1. CsSnMoF<sub>6</sub> in No. 74: r2SCAN+U effective mass of electrons 1.10 mₑ